Simulation summary

HSE06 hybrid DFT run on Dy3FeGaSe7 (space group P6_3, hexagonal) (remark: 4f levels left out) finished: calculated energy band gap = 2.33 eV
HSE06 hybrid DFT run on NaAgPuCl6 (space group P-31c, trigonal) finished: calculated energy band gap = 2.02 eV
r2SCAN meta-GGA run on SrCu(SO4)2 (space group P-1, triclinic) finished: dE_g/dP = -49.6 meV/GPa, calculated dE_g/d ln V = 2.74 eV, calculated direct-gap volume deformation potential a_V = 2.73 eV, logarithmic derivative of the magnetic moment with respect to volume = 0.05, B = 55.3 GPa
r2SCAN meta-GGA run on hexagonal BaAl2O4 (space group P6_3, hexagonal) finished: average volume of barium atoms by Bader partitioning = 25.3 Å^3, average volume of aluminum atoms by Bader partitioning = 3.5 Å^3, average volume of oxygen atoms by Bader partitioning = 17.8 Å^3